Simulation summary

At the MACE-MPA-0 (machine-learned potential) level, ZnCdSiGeO6 in R3, rhombohedral shows a Hill shear modulus of 49.45 GPa, a Young's modulus (Voigt–Reuss–Hill average) of 127.5 GPa, a C11 of 307.9 GPa, a C12 of 129.1 GPa, a C13 of 35.84 GPa and a C33 of 91.46 GPa.

At the GFN1-xTB (tight binding) level, wurtzite InP shows a Hill shear modulus of 25.42 GPa, a Young's modulus (Voigt–Reuss–Hill average) of 67.80 GPa, a C11 of 103.3 GPa, a C12 of 52.23 GPa, a C13 of 43.31 GPa and a C33 of 127.0 GPa. In experiments on InP (F-43m), the shear modulus is 34 GPa and the Young's modulus is 86 GPa.

According to GGA-PBEsol, AlGa2Sb3 in P3m1, trigonal has a Hill shear modulus of 30.34 GPa, a Young's modulus (Voigt–Reuss–Hill average) of 76.35 GPa, a C11 of 98.70 GPa, a C12 of 33.50 GPa and a C13 of 26.28 GPa.

According to MACE-MPA-0 (machine-learned potential), Sn2CSiO8 in Cmmm has a Hill shear modulus of 43.55 GPa and a Young's modulus (Voigt–Reuss–Hill average) of 113.4 GPa.

At the PET-OMAD-S (machine-learned potential) level, Nb2Ti2CN3 in Pmmm, orthorhombic shows a Hill shear modulus of 149.5 GPa and a Young's modulus (Voigt–Reuss–Hill average) of 380.2 GPa.

At the MACE-MPA-0 (machine-learned potential) level, AlInO3 in R3c, rhombohedral shows a Hill shear modulus of 91.25 GPa, a Young's modulus (Voigt–Reuss–Hill average) of 231.6 GPa, a C11 of 344.3 GPa, a C12 of 148.3 GPa, a C13 of 84.70 GPa and a C33 of 231.4 GPa.

At the MACE-MPA-0+D3(BJ) (machine-learned potential) level, AlInSc2O6 in R3, rhombohedral shows a Hill shear modulus of 86.39 GPa, a Young's modulus (Voigt–Reuss–Hill average) of 223.6 GPa, a C11 of 322.3 GPa, a C12 of 152.3 GPa, a C13 of 110.2 GPa and a C33 of 258.1 GPa.

According to PET-OMat-S (machine-learned potential), TaTiGeSi3 in C222, orthorhombic has a Hill shear modulus of 108.3 GPa and a Young's modulus (Voigt–Reuss–Hill average) of 263.2 GPa.